Calculated properties

Within PBE+D3(BJ), the (11-20) facet of trigonal Hg2 S1 Se1 (P3m1) (8.5 Å thick film) (remark: doubtful: it includes the strain energy of another functional's geometry) is found to have a surface energy of 0.29 J/m2.

Within PET-OMat-S (machine-learned potential), the (11-20) facet of wurtzite BP (P63mc) (7.9 Å thick film) is found to have a surface energy of 1.70 J/m2.

Within WC, the (11-20) facet of rhombohedral B1 In1 P2 (R3m) (7.4 Å thick film) is found to have a surface energy of 0.27 J/m2.

The (010) facet of monoclinic Al1 Ga1 N4 Y2 (Cm) (7.0 Å thick film) was studied in PBEsol, where its surface energy equals 0.89 J/m2.